| crystal | symmetry | system | method | remark | result |
|---|---|---|---|---|---|
| CrAs₂ | Pnn2 | germanium atom occupying an arsenic lattice site, 1-in-24 replacement | PBEsol | - | calculated gap between the highest occupied and lowest unoccupied levels 0.000 eV |
| In₇As₃Sb₄ | Cm | neutral missing indium atom (site 4 of 7), 42 atoms per supercell | CAM-B3LYP | - | calculated gap between the highest occupied and lowest unoccupied levels 0.000 eV |
| Cs2NiP2S6 | P21/c | neutral P-on-Ni antisite, 44-atom cell | r²SCAN+rVV10 | - | calculated gap between the highest occupied and lowest unoccupied levels 0.132 eV |
| Ag2CdSnSe4 | I-42m | - | vdW-DF3-opt2 | - | calculated gap between the highest occupied and lowest unoccupied levels 0.000 eV |
| BeHg₂Te₃ | P3m1 | bismuth atom occupying a tellurium lattice site (site 4 of 6), 1-in-24 replacement | r²SCAN+rVV10 | doubtful: the moment doesn't fit the electron count, so bands are partly filled on this k-mesh | calculated gap between the highest occupied and lowest unoccupied levels 0.000 eV |
| Sn₃Ge₈Si | P3m1 | aluminum atom occupying a silicon lattice site, 1-in-4 replacement | PBEsol+D3(BJ) | - | calculated gap between the highest occupied and lowest unoccupied levels 0.000 eV |
| CdHg₆Te₇ | P1 | neutral mercury self-interstitial, 28 atoms per supercell | AM05 | - | calculated gap between the highest occupied and lowest unoccupied levels 0.084 eV |
| NaAuS2O8 | P21/c | - | r²SCAN+rVV10 | - | calculated gap between the highest occupied and lowest unoccupied levels 2.401 eV |
| ScZn₂BiO₆ | R3 | neutral missing scandium atom, 40 atoms per supercell | r²SCAN50 | - | calculated gap between the highest occupied and lowest unoccupied levels 3.976 eV; net magnetic moment of the simulation cell (spin only) 3 μ_B; largest on-site spin moment 0.788 μ_B |
| ZrSiS | P4/nmm | - | LDA (VWN) | - | calculated gap between the highest occupied and lowest unoccupied levels 0.000 eV |
| In₂Ga₂BAs₅ | Cm | germanium atom occupying an arsenic lattice site (site 2 of 5), 1-in-15 replacement | LDA | - | calculated gap between the highest occupied and lowest unoccupied levels 0.000 eV |
| VTaO₄ | P2/c | - | HSE06 | - | calculated gap between the highest occupied and lowest unoccupied levels 2.545 eV; largest on-site spin moment 1.658 μ_B |